Calculated properties

Q: What does r2SCAN meta-GGA give for LaPdIn4(110) surface [Cmcm] (13.2 Å film)?
A: The specific surface energy is 0.9 J m⁻².